Computed values

[revPBE] Ga3In2P4As (Imm2, #44), (010)-plane biaxial strain: +1.6%, cell clamped out of plane: average electron effective mass = 0.05 m_0
[DFT (PBEsol)] GeSe, 2D sheet, biaxial in-plane strain ε = +6%: average electron effective mass = 0.34 m_0